Calculated properties

Within harmonic transition-state theory on RPBE//rev-vdW-DF2, the reaction N2O* → NO* + N* on Ir(111) precovered with 3.1 acac per nm² (1.61 nm² cell, acac: acetylacetonate) (remark: the layer has a lower arrangement that the search missed; the barrier may be far too high, as the path may not begin at the reactant's lowest pose; the search may have missed a lower arrangement of the layer) is found to have a log10 of the probability of reaction per impinging gas molecule at 300 °C, provided the layer does not block it of -15.5.
gaseous W(SiMe3)F5 (name: pentafluoro(trimethylsilyl)tungsten) was studied in G0W0@ωB97X-D3(BJ)//ωB97X-D3(BJ) (remark: not checked against measurements), where its ionization energy of occupied level 13, counted from the highest, degenerate levels grouped equals 15.8 eV, its ionization energy of occupied level 14, counted from the highest, degenerate levels grouped equals 15.9 eV, its ionization energy of occupied level 15, counted from the highest, degenerate levels grouped equals 16.8 eV, its ionization energy of occupied level 16, counted from the highest, degenerate levels grouped equals 16.9 eV, its ionization energy of occupied level 17, counted from the highest, degenerate levels grouped equals 17.0 eV and its ionization energy of occupied level 18, counted from the highest, degenerate levels grouped equals 17.7 eV.
Within PBEsol on rescaled r2SCAN geometries, the As_Si + H_i defect complex in NiSi in Pnma, no. 62 (MnP-type structure, 96-site supercell, separation 2.20 Å, 3 shared host neighbours, H with 3 Ni and 1 Si neighbours) (remark: not checked against measurements) is found to have a pair binding energy (positive when binding is favorable) of -0.211 eV.
zinc blende AlN with Sr on 25% of the cation sites and Ge on 25% of the cation sites (stress-free, one quasi-random Al24Sr12Ge12N48 cell) was studied in HSE06 on r2SCAN+rVV10 geometries (remark: not checked against measurements), where its valence band offset relative to the wurtzite phase (anion-aligned) equals 0.19 eV and its CBO with respect to the wurtzite phase (anion-aligned, positive if higher than in wurtzite) equals -0.13 eV.
Within HISS, V_O + F near the interface of amorphous Al₂O₃ on beta-Ga₂O₃(-201) (3.3 Å deep, β-Ga₂O₃ side of interface 1) (remark: one site in one model; not checked against measurements) is found to have a passivation reaction energy (negative if exothermic) exchanging atoms with F2 molecules (Fermi level at mid-gap of β-Ga2O3) of -4.64 eV and a passivation reaction energy (negative if exothermic) from HF, releasing 1/2 H2 (Fermi level at mid-gap of β-Ga2O3) of -1.60 eV.
Within HISS, Co incorporated on the Ti sublattice (Co_Ti) in rutile TiO₂ (net spin moment: 2 μB for charge +1, 1 μB for charge 0) (remark: one charge is never the lowest (negative U); the same atoms are lower as another defect; depends on the cell's size) is found to have a configuration-coordinate difference ΔQ between the q = +1 and q = 0 equilibrium geometries of 4.11 amu^½ Å and a largest atom displacement on changing charge state, +1/0 of 0.23 Å.
dissociation of adsorbed MoBr₂ into MoBr* and Br* on Si-terminated Mo₅Si₃(110) was studied in optB88-vdW//rev-vdW-DF2 (remark: this method puts whole depositions too far uphill), where its surface reaction energy ΔE, each adsorbate in its own cell equals 0.46 eV.
The ligand transfer F* + TiCl4 → Cl* + TiFCl3, which hands Cl to a top Al atom (originally bonded to 3 O and 3 F; already with 2 Cl in place of as many F) on fluorinated α-Al2O3(0001), with 15.3 F per nm² (1.37 nm² cell) was studied in RPBE//r2SCAN+rVV10 (remark: not checked against measurements; a surface atom is also pulled from its site), where its ΔE_rxn (separated reactants → adsorbed products, before desorption) equals 0.04 eV.
Within HSE06 on r2SCAN geometries, a Zn atom (bonded to 4 O; 2.84 Å from the defect) at interstitial H (charge +1; as a hydroxyl; nearest metals Zn at 2.4 Å, Ga at 2.5 Å, In at 2.7 Å, Zn at 2.8 Å and Zn at 2.9 Å) in amorphous InGaZnO_x (In/Ga/Zn molar ratio 1/2/1) (remark: such values missed their lab check; a learned potential made the glass) is found to have a C_Q (e²qQ/h) of ⁶⁷Zn of -24.3 MHz.
An unsupported Ø 1.05 nm nanowire with [010] axial orientation, made of IrSi in Pnma, no. 62 (20 atoms/cell, cell formula Ir₁₀Si₁₀, 300 K, I ∥ wire axis) was studied in RPBE on rescaled r2SCAN geometries (remark: not checked against measurements; functionals differ widely on its moments; its moments gain little, and may vanish with more k-points), where its ballistic-limit conductance (chemical potential shift Δμ = -0.2 eV) equals 4.69 G₀, its ballistic-limit conductance (chemical potential shift Δμ = -0.1 eV) equals 4.39 G₀, its ballistic-limit conductance (chemical potential shift Δμ = +0.1 eV) equals 6.21 G₀ and its ballistic-limit conductance (chemical potential shift Δμ = +0.2 eV) equals 7.29 G₀.
Within RPBE//rev-vdW-DF2, the reaction O2* → 2 O* on Si-terminated ZrSi2(021) (axes c < a < b) (remark: not checked against measurements) is found to have a surface reaction energy ΔE, each adsorbate in its own cell of -4.64 eV.
Within HSE06//r2SCAN+rVV10, the reaction O(surface) + Cl2(g) → 2 Cl(surface) + 1/2 O2(g) on originally bare rutile-type GeO₂(110) slab with 2.8 O nm⁻² removed and 2 Cl added in place of each (cell area 1.07 nm²) (remark: not checked against measurements; sensitive to the slab's thickness) is found to have an average reaction energy from zero to this coverage of -0.11 eV.
the exchange reaction HfI₄(g) + SiH(CH₃)₃(g) → HfHI₃(g) + SiI(CH₃)₃(g) was studied in PBE0-D3(BJ)//ωB97X-D3(BJ) (remark: not checked against measurements; the saddle lies below the separated products), where its enthalpy of activation at 298 K (singlet pathway, from separated reactants) equals 79.4 kJ mol⁻¹.
Within HSE06, a defect pair of substitutional Ge and substitutional Pt (Ge_Si–Pt_Si) in diamond cubic Si in Fd-3m, no. 227 (net spin moment: 0 μB for charge 0, 1 μB for charge -1) (remark: the spin is unsure; the pair isn't bound at some charges; such energies were too low in their lab check) is found to have a vertical emission energy for radiative capture of an electron by the defect in charge state 0 of 0.07 eV, a vertical optical transition energy for electron ionization at q = -1 of 0.35 eV, a vertical emission energy for radiative hole capture at charge state -1 of 0.79 eV and a vertical photoionization energy for hole emission from charge state 0 of 1.07 eV.
Within a mean-field microkinetic model on RPBE//rev-vdW-DF2 (worse than guessing on published processes), thermal ALD of CuAl2 on Al/Cu-terminated θ-CuAl2(101) from Cu(acac)2, then Al(CH3)3, then H2 (doses: 10 Pa for 2 s then 100 Pa for 10 s then 100 Pa for 10 s, with 5 s purges, acac: acetylacetonate) (remark: this model missed its lab check; growth from the precursor alone may be false; the precursor already loosens a ligand as it lands; the model has no sink for the precursor's carbon, so any that stays limits growth; saturation is unsure, as dense layers rebuild the surface; growth, off the film's composition, with solid C favoured; the co-reactant alone keeps depositing its own metal; the cycles swing, perhaps falsely, and their mean is taken) is found to have a net Al atom uptake per ALD cycle at 300 °C of 0.11 atoms/nm² and a net Cu atom uptake per ALD cycle at 300 °C of 0.39 atoms/nm².
A C atom (bonded to H, N and C; one of 2 alike) of intact adsorbed pyridine on am-Ta₂O₅ with a surface OH concentration of 4.7 per nm² (surface coverage 0.79 nm⁻²) was studied in r2SCAN+rVV10 (remark: one small patch, and a learned potential made the glass; the surface is metastable, as it has a lower form), where its bond distance R(C–H) equals 1.08 Å, its bond distance R(C–N) equals 1.34 Å, its C–C bond length equals 1.38 Å and its perpendicular height above the outermost heavy atom of the adsorbate-free substrate equals -1.4 Å.
the gas-phase protolysis Cu(P(CH3)3)(acac) + HCl → Cu(P(CH3)3)Cl + Hacac (Hacac: acetylacetone (enol), acac: acetylacetonate) was studied in ωB97X-D3(BJ), where its length of the reacting Cu–O bond in the first reactant equals 1.99 Å, its Mayer bond order of the reacting Cu-O bond in the first reactant equals 0.83, its atomic charge of Cu in the first reactant from Hirshfeld population analysis equals 0.29 e, its d(H–Cl) of the reacting bond in the second reactant equals 1.28 Å and its Mayer bond order of the reacting H-Cl bond in the second reactant equals 0.99.
A C atom (bonded to H, 2 C and Ru; one of 4 alike) of intact adsorbed Ru(EtCp)2 on bare W(110) surface (surface coverage 0.88 nm⁻²) was studied in r2SCAN ΔSCF on r2SCAN+rVV10 geometries (remark: not checked against measurements; partly dissociated, with a bond stretched by over 18%), where its initial-state part of the C 1s shift (relative to C bonded to H, 2 C and Ru in gaseous Ru(EtCp)2, a mean over 4 such atoms, after adding the adsorbate-free surface's work function) equals 1.72 eV.
Within r2SCAN, Rh incorporated on the Ga sublattice (Rh_Ga) in cubic GaP (net spin moment: 1 μB for charge +1, 0 μB for charge 0) (remark: the spin is unsure; a lower electronic state was found; other motions may carry the capture; the carrier changes its orbital on the way; such barriers missed their lab check, and real ones can be far lower) is found to have a Marcus electron-capture barrier, q = +1 of 1.52 eV.
A defect pair of Be incorporated on the Ga sublattice and S incorporated on the N sublattice (Be_Ga–S_N) in wurtzite GaN (charge 0, Cs symmetry, local vibrational mode: the 4th highest of 5, mostly of atoms other than the defect's Be, in a phonon gap) was studied in r2SCAN (remark: its lab check passed, but had no case like this), where its harmonic wavenumber equals 404 cm-1 and its harmonic frequency with ³⁴S substituted for ³²S at a site 2.14 Å from the defect's Be equals 395 cm-1.
an Sn atom inserted into amorphous In₂O₃ (Fermi level in the centre of the gap) was studied in r2SCAN+rVV10 on r2SCAN geometries (remark: not checked against measurements; a learned potential made the glass; the cell was lower at charge +3, which isn't counted), where its minimum-energy charge state q equals 4 e.
Within PBEsol ΔSCF on r2SCAN+rVV10 geometries, an N atom (bonded to 2 H and C, and to Si of the surface) of intact adsorbed aniline on bare (10-10) β-Si₃N₄ (surface coverage 0.76 nm⁻²) (remark: its lab check passed, but had no case like this; at best metastable, as a reacted form is lower; a bond of the surface opens) is found to have a N 1s core ionization energy (relative to the vacuum level of the surface with no adsorbate, calibrated using one experimental peak) of 408.51 eV and a N 1s chemical shift referenced to the substrate's own N 1s line of 4.85 eV.
Within binary-encounter-Bethe (BEB) theory on G0W0 levels//ωB97X-D3(BJ), gaseous MoCp2F (name: bis(cyclopentadienyl)fluoromolybdenum) (remark: not checked against measurements) is found to have a total EI cross section (50 eV) of 30.4 Å², a total EI cross section (70 eV) of 32.0 Å², a total EI cross section (100 eV) of 31.1 Å², a total EI cross section (200 eV) of 24.7 Å², a total EI cross section (500 eV) of 14.6 Å² and a total EI cross section (1000 eV) of 8.84 Å².
Bi incorporated on the Ga sublattice (Bi_Ga) in beta-Ga₂O₃ (charge +1, spin 1/2, on the Ga site with 6 O at a mean 2.00 Å, about Cs symmetry, nucleus: O with 2 Ga at 1.84 Å and 1 Bi at 2.14 Å, 2.14 Å from the atom with the most spin) was studied in HSE06, where its isotropic ¹⁷O hyperfine constant A_iso equals -95.8 MHz, its anisotropic part b of the ¹⁷O hyperfine interaction (A∥ = a_iso + 2b) equals -19.3 MHz, its ¹⁷O nuclear quadrupole coupling e²Qq/h equals 6.86 MHz, its asymmetry parameter of the electric-field-gradient (EFG) tensor equals 0.11, its Voronoi spin population of the atom equals 0.115 electrons and its s contribution to the site's PAW-sphere spin magnetisation equals 0.011 electrons.